Calculated properties

When a C–Cl defect pair ($\mathrm{C_{Si}}$–$\mathrm{Cl_{C}}$) in 4H-SiC (on the hexagonal site of C and the quasi-cubic site of Si, net spin 0 μB at charge +3 and 1 μB at charge +2, in a metastable form at charge +2) is calculated with DD-r2SCAN, the total mass-weighted distortion ΔQ (+3/+2) is 0.68 amu^½ Å and the ΔR$_{max}$ between charge states +3 and +2 is 0.07 Å. When an N atom (in C4H13N2Si; bonded to 2 C and Si; accepting an H bond from N; one of 2 alike) of the adsorbed product of the step N-H* + SiH(NMe2)3 → N-SiH(NMe2)2* + HNMe2 on AlN(10-10), with one NH2 on each top Al and one H on each top N (coverage 1.08 per nm²) is calculated with r2SCAN on r2SCAN+rVV10 geometries (remark: the product may have lower forms), the ground-state partial charge on N from Bader analysis is -1.57 e, the Bader charge of N with the core hole (hole charge included) is -1.35 e, the increase in the adsorbate's Bader electron population with the core hole (an overestimate of the charge transfer) is 0.12 and the spread of the N 1s initial-state shifts across like atoms (highest minus lowest) is 0.06 eV. We ran HSE06 on a Ga–N defect pair ($\mathrm{Ga_{As}}$–$\mathrm{N_{As}}$) in GaAs (in its lowest form at each charge) (remark: the spin is unsure) and found that its minimum principal component of the elastic dipole tensor for q = 0 (positive = expansive) is -13.0 eV, its intermediate eigenvalue of the elastic dipole tensor in charge state 0 (positive for lattice expansion) is -12.1 eV and its largest principal value of the elastic dipole tensor in charge state 0 (positive for lattice expansion) is -8.2 eV. We ran HSE06 on a Be–vacancy defect pair ($\mathrm{Be_{Ga}}$–$\mathrm{V_{O}}$) in monoclinic Ga$_2$O$_3$ (in its lowest form at each charge) (remark: its two charges lie on unlike sites or axes; not checked against measurements) and found that its (1+/1-) defect level above the top of the valence band is 3.56 eV, its ∂(ε(+1/-1) − E$_{VBM}$)/∂P is 8 meV/GPa and its pressure coefficient of E$_C$ − ε(+1/-1) is 39 meV/GPa. We ran binary-encounter-Bethe (BEB) theory on G0W0 levels//ωB97X-D3(BJ) on gaseous Co(acac)(C2H4) (name: (acetylacetonato)(ethylene)cobalt) (remark: not checked against measurements) and found that its Maxwellian-averaged ionization rate coefficient at an electron temperature of 2 eV is 8.5e-16 m³/s, its Maxwellian-averaged ionization rate coefficient at an electron temperature of 3 eV is 5.7e-15 m³/s, its Maxwellian-averaged ionization rate coefficient at an electron temperature of 5 eV is 3.4e-14 m³/s and its Maxwellian-averaged ionization rate coefficient at an electron temperature of 10 eV is 1.7e-13 m³/s. We ran HSE06 on a Ru-for-Ga substitution ($\mathrm{Ru_{Ga}}$) in GaN (charge -1, spin 2, about Cs symmetry, nucleus: Ga with 4 N at 1.91 to 1.96 Å, 3.22 Å from the atom with the most spin, mean of 4 alike) (remark: the ground state is unsure; the isotropic part lacks core polarization) and found that its isotropic hf interaction constant a of ⁶⁹Ga is 12.7 MHz and its dipolar hyperfine coupling T(⁶⁹Ga) (A∥ = A$_{iso}$ + 2T) is 0.87 MHz. We ran rev-vdW-DF2 with HSE06 band edges on an Au-for-Ga substitution ($\mathrm{Au_{Ga}}$) in GaP (with the pure elements as reservoirs) (remark: not checked against measurements) and found that its midgap formation energy is 1.92 eV and its most stable charge state with the Fermi level at midgap is -1 e. We ran rev-vdW-DF2//r2SCAN+rVV10 on the reaction SiMe3(NMe2) → SiMe3* + NMe2* (dissociative adsorption) on bare α-quartz SiO2(0001), closed by siloxane bridges (1.44 nm² cell) (remark: r2SCAN+rVV10 missed its lab check on barriers; another bond may react more easily; may be largely strain) and found that its E$_a$,rev is 0.06 eV.